Simulation summary

r2SCAN+D3(BJ) gives Ta substituting for Sn (next to 2 S and 4 Se) in Sn3GeS3Se5 in Pm (1 in 6) (remark: doubtful: the moment doesn't fit the electron count, so bands are partly filled on this k-mesh) a net magnetic moment of the simulation cell (spin only) of 0.504 μ_B and a largest on-site spin moment of 0.142 μ_B.

r2SCAN+rVV10 gives Ge incorporated on the In sublattice (Ge_In) (site 1 of 4) in monoclinic In2Ga2P3As in No. 6 (1 in 8) (remark: doubtful) a net magnetic moment of the simulation cell (spin only) of 0.185 μ_B and a largest on-site spin moment of 0.031 μ_B.

DFT (LDA) gives a neutral interstitial H atom (H_i) in tetragonal ThNAt in No. 129 (24-atom cell) a net magnetic moment of the simulation cell (spin only) of 1 μ_B and a largest on-site spin moment of 0.213 μ_B.

DFT (r2SCAN) gives a neutral Sb vacancy (next to 4 Al) in GaAl4As2Sb3 in P1 (40-atom cell) a net magnetic moment of the simulation cell (spin only) of 1 μ_B and a largest on-site spin moment of 0.223 μ_B.

DFT-PBEsol predicts that Ba incorporated on the Ca sublattice (Ba_Ca) in monoclinic CaV2O5 in No. 11 (1 in 4) (remark: doubtful: it relaxed to a cell whose proportions differ from the given one's by over 8%) has a net magnetic moment of the simulation cell (spin only) of 0.000 μ_B and a largest on-site spin moment of 0.695 μ_B.

DFT (r2SCAN) gives Sc incorporated on the Ti sublattice (Sc_Ti) (site 2 of 2) in rhombohedral La4Ti3O12 in No. 148 (1 in 6) a net magnetic moment of the simulation cell (spin only) of 0.998 μ_B and a largest on-site spin moment of 0.238 μ_B.

DFT (LDA) predicts that the neutral Pb vacancy (V_Pb) in monoclinic Pb2HgS2I2 in No. 12 (35-atom cell) (remark: doubtful) has a net magnetic moment of the simulation cell (spin only) of 0.253 μ_B and a largest on-site spin moment of 0.096 μ_B.

DFT-PBEsol predicts that Se incorporated on the Cl sublattice (Se_Cl) (site 1 of 2) in triclinic CuGaCl2I2 in No. 1 (1 in 12) has a net magnetic moment of the simulation cell (spin only) of 1 μ_B and a largest on-site spin moment of 0.279 μ_B.